First-principles data

Calculations on LuBiAl2O6 (space group R3) with HSE06@PBE yield a calculated band gap of 4.25 eV.

With r2SCAN meta-GGA, we obtain for Cs3LuV2O8 (space group P-3m1) a net magnetization of 0.00 μ_B/atom.

Calculations on monoclinic ScCu₂InO₄ (space group C2/m) (under biaxial strain of +1% in the (010) plane) with DFT (PBEsol) yield an energy relative to the unstrained structure of 2.228 meV atom⁻¹ and a mean biaxial stress (tension positive) of 2.894 GPa.

With HSE06@PBE, we obtain for K6TaNbSe16 (space group C2) (-2% biaxial strain in the (001) plane) a calculated band gap of 1.57 eV.

With GFN1-xTB (tight binding), we obtain for tetragonal ordered GaP₀.₅As₀.₅ (space group P-4m2) (in the In₂PAs lattice) an elastic stiffness constant C44 of 27.48 GPa, a Poisson's ratio (Hill) of 0.152, an isotropic aggregate V_P of 4.039 km s⁻¹, an isotropic aggregate V_S of 2.587 km s⁻¹ and a θ_D from elastic constants of 281.2 K.

Calculations on Mg2HgZn3S6 (space group P3m1) with DFT (PBE) yield a calculated band gap of 1.05 eV.

With DFT (PBEsol), we obtain for zinc blende magnesium selenide a Voigt–Reuss–Hill shear modulus of 14.96 GPa, a modulus of elasticity (Hill average) of 40.66 GPa, an E − E_WZ of 5.80 meV atom⁻¹ and a Poisson's ratio (Hill) of 0.359.

Calculations on orthorhombic ordered Sn₀.₂₅Si₀.₇₅O₂ (space group Immm) (under biaxial strain of -1% in the (001) plane) with HSE06@PBE yield a calculated band gap of 5.51 eV.